CaLaAgSe3(0 1 0) slab (space group P2_1/m, No. 11), 8.3 Å thick film
functional: DFT-HSE06
electron affinity χ: 3.4 eV

Y2IrGe(0 1 0) slab (space group P2_1/m, No. 11), 8.2 Å thick film
functional: DFT (LDA)
density of states N(E) averaged over approximately E_F ± 0.2 eV: 0.833 states/eV per atom

La8Si5As (space group I-4, No. 82), B_i^{0} center, pure-element reservoirs, 28-atom supercell
functional: DFT-HSE06
remark: doubtful: it includes the strain energy of another functional's geometry
formation energy E_f: 0.7 eV

MgCd2SeTe2 (space group Imm2, No. 44), Hg_Cd center (next to 2 Se and 2 Te), site fraction 1/10
functional: DFT-r2SCAN
unit-cell parameter a: 4.519 Å
b: 4.528 Å
unit cell dimension c: 18.95 Å
average distance from the impurity site to the 4 nearest atoms: 2.778 Å
relative variation of the volume per atom: 0.123 %